Simulation summary

surface reaction N₂H₄(ads) → 2 NH₂(ads) on Ru(0001) with PF₃ preadsorbed at a coverage of 2.9 nm⁻², 1.02 nm² surface supercell by r²SCAN+rVV10//rev-vdW-DF2 (remark: the same calculation in rev-vdW-DF2 missed its lab check on clean surfaces' barriers; any barrier to entering the layer is left out) -> ETS − E(gas-phase reactant) -1.63 eV
reaction BH₃* → BH₂* + H* on Rh(211) precovered with 1.7 hfac per nm², 1.78 nm² cell, hfac: hexafluoroacetylacetonate by r²SCAN+rVV10//rev-vdW-DF2 (remark: the same calculation in rev-vdW-DF2 missed its lab check on clean surfaces' barriers; the layer has a lower arrangement that the search missed; the search may have missed a lower arrangement of the layer; any barrier to entering the layer is left out; the slab's lower magnetic state isn't used) -> ETS − E(gas-phase reactant) -2.70 eV
the reaction H2O* → OH* + H* on Mo(321) precovered with 3.0 (CH3)3CN per nm², 1.67 nm² cell by r²SCAN+rVV10//rev-vdW-DF2 (remark: the same calculation in rev-vdW-DF2 missed its lab check on clean surfaces' barriers; the layer has a lower arrangement that the search missed; counts from the reactant's rearranged layer; the top may be too high, as its layer is in a higher form than the reactant's; the search may have missed a lower arrangement of the layer; any barrier to entering the layer is left out) -> ETS − E(gas-phase reactant) -0.54 eV
reaction Ir(EtCp)(chd)* → Ir(chd)* + (EtCp)* on Ir(111) precovered with 7.4 O per nm², 1.61 nm² cell, chd: 1,3-cyclohexadiene by optB88-vdW//rev-vdW-DF2 (remark: the same calculation in rev-vdW-DF2 missed its lab check on clean surfaces' barriers; any barrier to entering the layer is left out; only an estimate, as no saddle converged) -> ETS − E(gas-phase reactant) -0.77 eV